| Crystal | System | Theory | Remark | Binding energy (positive if bound) relative to 2 separate atoms of interstitial H 3.2 Å into the amorphous SiO2 (Fermi level at the CBM of monoclinic HfO2) [eV] |
|---|---|---|---|---|
| oxygen vacancy with 2 incorporated hydrogen atoms near the interface of monoclinic HfO2(001) on amorphous SiO2 | 2.0 Å deep in a-SiO2, measured from interface 1 | HSE06 | one site in one model; a nearby site is lower; a lower state of another sort isn't counted; not checked against measurements | 0.46 |